First-principles data

At the rev-vdW-DF2 level, CH3CHI* on dmpd-precovered Ru(0001) (1.3 dmpd/nm²) (1.59 nm² cell, dmpd: 2,4-dimethylpentadienyl) (remark: this method missed its lab check on clean surfaces; the clean surface's cell may differ in width) shows a change in adsorption energy relative to the clean surface (positive = weaker binding) of -1.37 eV.